Calculated properties

Se1 Sr6 Te5 [C2/m, #12]
functional: PET-MAD-S 1.6+D3(BJ) (machine-learned potential)
formation enthalpy: -2.14 eV atom⁻¹

niobium vanadium sulfide NbVS6 [P-1, #2]
functional: MACE-MPA-0 (machine-learned potential)
remark: doubtful: it includes the strain energy of another functional's geometry
formation enthalpy: -0.68 eV atom⁻¹

WPt9In2 intermetallic [P4/mmm, #123]
functional: r²SCAN
formation enthalpy: -0.40 eV atom⁻¹

Ba2Pd6SiAs [R-3m]
functional: r2SCAN+SOC
remark: doubtful: it includes the strain energy of another functional's geometry
formation enthalpy: -0.74 eV atom⁻¹

titanium copper selenide Ti6CuSe2 [P-62m, #189]
functional: SevenNet-0 (machine-learned potential)
formation enthalpy: -0.57 eV atom⁻¹

C1 S3 Y4 [I4/mmm, #139]
functional: DFT-LDA
remark: doubtful: it includes the strain energy of another functional's geometry
formation enthalpy: -1.85 eV atom⁻¹

TlSe-type In0.5Ga0.5Te
functional: r2SCAN+rVV10
formation enthalpy: -0.35 eV atom⁻¹

As1 Ga1 In1 N1 [Cm, #8]
functional: r²SCAN
formation enthalpy: -0.06 eV atom⁻¹